crystal, space group, method, V/N [A^3/atom]
MgBeGe₂As₄, No. 82, r²SCAN, 22.2